Computed values

non-crystalline InGaZnO4 with 6.9 surface OH groups per square nanometer, tetrakis(dimethylamido)hafnium adsorbed, supercell area 1.16 nm², p_gas = 10 Pa | transition-state theory on r2SCAN+rVV10 (remark: not checked against measurements; a lower, reacted state exists; one patch of a glass that a learned potential made; the slab has a lower form) | log10 of the equilibrium fractional coverage by the intact molecule, ignoring reactions (250 °C): 0.0